amorphous SiO2 with 4.1 OH groups/nm², C atom (bonded to H, C and N; one of 2 alike) of intact adsorbed 1,3-dimethylimidazol-2-ylidene, surface coverage 0.69 nm⁻²; r2SCAN on r2SCAN+rVV10 geometries (remark: one small patch, and a learned potential made the glass; the surface is metastable, as it has a lower form; at best metastable, as a reacted form is lower); net Bader charge of the carbon atom in the ground state 0.39 e; final-state Bader charge of C, including the core-hole charge -0.78 e; screening electrons gained by the adsorbate with the core hole (Bader count, which overstates charge transfer) 0.11
bare (0001)-oriented ruthenium surface, C atom (in C6H5S; bonded to H and 2 C) of reacted PhSH (split into C6H5S (on Ru) and H (on Ru)), surface coverage 0.99 nm⁻²; r2SCAN on r2SCAN+rVV10 geometries (remark: other products may be lower); net Bader charge of the carbon atom in the ground state -0.13 e; final-state Bader charge of C, including the core-hole charge -1.20 e; screening electrons gained by the adsorbate with the core hole (Bader count, which overstates charge transfer) 0.87
amorphous Al2O3 with 7.2 OH groups/nm², C atom (bonded to 2 H and 2 C; C-C 1.48 to 1.52 Å) of intact adsorbed butanal, surface coverage 0.90 nm⁻²; r2SCAN on r2SCAN+rVV10 geometries (remark: one small patch, and a learned potential made the glass; the surface is metastable, as it has a lower form); net Bader charge of the carbon atom in the ground state 0.01 e
bare (110)-oriented molybdenum surface, C atom (bonded to H, 2 C and Ru; one of 5 alike) of intact adsorbed RuCpEt(CO)2, surface coverage 0.89 nm⁻²; r2SCAN on r2SCAN+rVV10 geometries; net Bader charge of the carbon atom in the ground state -0.15 e; final-state Bader charge of C, including the core-hole charge -1.22 e; screening electrons gained by the adsorbate with the core hole (Bader count, which overstates charge transfer) 0.75; initial-state ΔBE(C 1s) range across like atoms (max − min) 0.15 eV